TiSi in Pnma, #62, slip by [010] on (001), interplanar spacing at the slip plane 1.28 Å, lattice parameters b < c < a by r2SCAN (remark: not checked against measurements; this method probably overstates the magnetism) -> unstable SFE with out-of-plane relaxation only 3113 mJ/m², fractional slip displacement at the energy maximum, relaxed only along the plane normal 0.5, maximum restoring stress, relaxation along the plane normal only 26.94 GPa
AlN in P63mc, #186, slip by 1/3[1-100] on (0001), glide set, εxx = εyy = +2% with z along the slip-plane normal by LDA on r2SCAN geometries (remark: not checked against measurements) -> unstable SFE with out-of-plane relaxation only 2280 mJ/m², generalized stacking fault energy (GSFE) at the end of the slip path, relaxed only normal to the fault plane 266 mJ/m²
AlP in F-43m, #216, slip by 1/2[1-10] on (110) by LDA on r2SCAN geometries (remark: not checked against measurements) -> unstable SFE with out-of-plane relaxation only 1546 mJ/m²
Ru in P63/mmc, slip by 1/3[1-100] on (0001) by PBEsol on r2SCAN geometries (remark: not checked against measurements) -> unstable SFE with out-of-plane relaxation only 1048 mJ/m², generalized stacking fault energy (GSFE) at the end of the slip path, relaxed only normal to the fault plane 664 mJ/m²
NiSi2 in Fm-3m, slip by [100] on (001), between atomic planes 1.39 Å apart, under 3% tensile strain along the plane's normal, counting the work against that constant stress by r2SCAN (remark: not checked against measurements) -> unstable SFE with out-of-plane relaxation only 1605 mJ/m², fractional slip displacement at the energy maximum, relaxed only along the plane normal 0.42, maximum restoring stress, relaxation along the plane normal only 14.32 GPa
CaF2 in Fm-3m, #225, slip by 1/2[1-10] on (111), slip plane in the smaller of the interplanar spacings, 0.79 Å by PBEsol on r2SCAN geometries (remark: not checked against measurements; the crystal is soft or unstable, so it depends on the cell's height) -> unstable SFE with out-of-plane relaxation only 2227 mJ/m²
GaSb in F-43m, #216, slip by 1/2[1-10] on (111), shuffle-type slip, both in-plane axes elongated by 2% by PBEsol on r2SCAN geometries (remark: not checked against measurements) -> γ_usf, relaxed parallel as well as perpendicular to the slip plane 823 mJ/m²
InP in F-43m, #216, slip by 1/6[11-2] on (111), glide-set plane, compressed 3% along the slip-plane normal, with the work term of that constant normal stress included in the energy by r2SCAN (remark: not checked against measurements) -> unstable SFE with out-of-plane relaxation only 1224 mJ/m², fractional slip displacement at the energy maximum, relaxed only along the plane normal 0.5, maximum restoring stress, relaxation along the plane normal only 16.57 GPa, generalized stacking fault energy (GSFE) at the end of the slip path, relaxed only normal to the fault plane 27.9 mJ/m²